{"formula": "Mn2FeH6", "sg": "Fm-3m", "xc": "DFT (r2SCAN)", "highest magnetic moment on any atom [μB]": 3.96, "saturation magnetic polarisation Js [T]": 0.00, "energy of the lowest non-ferromagnetic order relative to the ferromagnetic state [meV per magnetic atom]": -181}
{"formula": "RbGdTiO4", "sg": "P-421m", "xc": "DFT (r2SCAN)", "highest magnetic moment on any atom [μB]": 6.83, "saturation magnetic polarisation Js [T]": 0.00, "energy of the lowest non-ferromagnetic order relative to the ferromagnetic state [meV per magnetic atom]": -2}
{"formula": "FeVSi2O6", "sg": "C2/c", "xc": "r2SCAN+U", "highest magnetic moment on any atom [μB]": 3.37, "saturation magnetic polarisation Js [T]": 0.00, "energy of the lowest non-ferromagnetic order relative to the ferromagnetic state [meV per magnetic atom]": -85}
{"formula": "Ni9Co2O12", "sg": "C2/m", "xc": "r2SCAN+U", "highest magnetic moment on any atom [μB]": 1.65, "saturation magnetic polarisation Js [T]": 0.00, "energy of the lowest non-ferromagnetic order relative to the ferromagnetic state [meV per magnetic atom]": -86}
{"formula": "CuCrO4", "sg": "Imma", "xc": "r2SCAN+U+rVV10", "highest magnetic moment on any atom [μB]": 0.72, "saturation magnetic polarisation Js [T]": 0.00, "energy of the lowest non-ferromagnetic order relative to the ferromagnetic state [meV per magnetic atom]": -2}
{"formula": "Ba15EuNi16O32", "sg": "Pm", "xc": "r2SCAN+U", "remark": "the magnetic order is undecided", "highest magnetic moment on any atom [μB]": 6.66, "saturation magnetic polarisation Js [T]": 0.08, "energy of the lowest non-ferromagnetic order relative to the ferromagnetic state [meV per magnetic atom]": 0.0}
{"formula": "Ge3Nb3O14", "sg": "P-1", "xc": "DFT (r2SCAN)", "highest magnetic moment on any atom [μB]": 0.71, "saturation magnetic polarisation Js [T]": 0.00, "energy of the lowest non-ferromagnetic order relative to the ferromagnetic state [meV per magnetic atom]": -2}
{"formula": "Mn3O3(AsO4)", "sg": "Cm", "xc": "DFT (r2SCAN)", "highest magnetic moment on any atom [μB]": 3.43, "saturation magnetic polarisation Js [T]": 1.07, "magnitude of the spin polarisation P at the Fermi energy [%]": 100, "energy of the lowest non-ferromagnetic order relative to the ferromagnetic state [meV per magnetic atom]": 4.1}